First-principles data

CsLaCdS3 in Cmcm
functional: DFT (PBEsol)
electron effective mass: 0.32 electron masses

CuBSeS in No. 24, m/n superlattice, m = 1, n = 1
functional: TASK
onset of strong absorption (10 per μm): 3.249 eV
reflectance at 589 nm: 24.18 %
refractive index at 589 nm: 2.935
extinction coefficient at 589 nm: 0.000
refractive index at 193 nm: 2.496
extinction coefficient at 193 nm: 0.959

SrNiRuSiGe in Imm2, 1 + 1 superlattice
functional: SevenNet-0 (machine-learned potential)
shear modulus (Hill average): 29.59 GPa
Young's modulus (Hill average): 77.03 GPa
highest zone-centre vibration of the computed cell: 384.5 cm⁻¹
Poisson's ratio (Hill average): 0.301
longitudinal speed of sound in a polycrystal: 4.095 km/s
transverse speed of sound in a polycrystal: 2.183 km/s

ordered ZrIn0.5Ga0.5 in No. 65
functional: MACE-MPA-0 (machine-learned potential)
elastic Debye temperature: 293.5 K

Co2Ni3Pt3Al4 in No. 6, m/n superlattice, m = 1, n = 1
functional: DFT (PBEsol)
density: 10.85 g/cm³
mean distance to the nearest neighbour: 2.471 Å
lattice constant a: 5.326 Å
lattice constant b: 2.759 Å
lattice constant c: 10.53 Å
β of the conventional cell: 102.5 °

ordered Ta0.5Nb0.5RuCoAl in No. 115, m/n superlattice, m = 2, n = 2
functional: PBEsol+DMFT
largest lasting moment of a d shell in the paramagnet: 0.657 μB
largest instantaneous moment of a d shell: 1.683 μB
mass enhancement of the quasiparticles: 1.790

MnNbCo4 in No. 216, m/n superlattice, m = 1, n = 1
functional: DFT (PBEsol)
formation energy: -0.1 eV per atom

Ba2FeRuO6 in No. 225
functional: PET-OMat-S (machine-learned potential)
volume: 13 Å³ per atom